hybrid DFT (HSE06) run on BaIn2O4 (P2_1/m), indium vacancy (VIn), 2e site (0.84, 0.25, 0.89) finished: (2-/3-) CTL above the VBM = 1.84 eV, (2-/3-) CTL below the CBM = 1.86 eV
DD-RSH-CAM run on BaLa2PtO5 (P4/mbm), platinum vacancy (VPt) finished: (0/2-) CTL above the VBM = 1.20 eV, (0/2-) CTL below the CBM = 3.39 eV
hybrid DFT (HSE06) run on CdTe, complex formed by a substitutional gallium impurity at the cadmium site and a substitutional indium impurity at the cadmium site (GaCd–InCd) finished: (2+/0) CTL above the VBM = 1.35 eV, (2+/0) CTL below the CBM = 0.16 eV
PBE0 run on monoclinic Ga2O3, complex formed by a substitutional beryllium impurity at the gallium site and a substitutional carbon impurity at the oxygen site (BeGa–CO) finished: (3+/+) CTL above the VBM = 3.33 eV, (+/-) CTL above the VBM = 3.58 eV, (-/2-) CTL above the VBM = 4.52 eV
hybrid DFT (HSE06) run on orpiment (As2S3), substitutional selenium impurity at the arsenic site (SeAs), 4e site (0.1, 0.31, 0.23) finished: (+/0) CTL above the VBM = 1.31 eV, (+/0) CTL below the CBM = 1.41 eV, (0/-) CTL above the VBM = 1.36 eV, (0/-) CTL below the CBM = 1.36 eV
DD-RSH-CAM run on stannite Cu2CdGeSe4 (I-42m), In on Cd's site finished: (+/0) CTL above the VBM = 1.21 eV, (+/0) CTL below the CBM = 0.00 eV
hybrid DFT (HSE06) run on InSbS3 (Pnma), substitutional magnesium impurity at the indium site (MgIn) (remark: further charges may be stable) finished: (3+/-) CTL above the VBM = 0.67 eV, (3+/-) CTL below the CBM = 1.48 eV
r2SCAN with HSE06 band edges run on ordered Mg0.2Zn0.8S (P3m1), substitutional lithium impurity at the zinc site (LiZn), on the 1a site, fractional coordinates 0, 0, 0.8 (remark: further charges may be stable) finished: (0/-) CTL above the VBM = 0.40 eV, (0/-) CTL below the CBM = 3.05 eV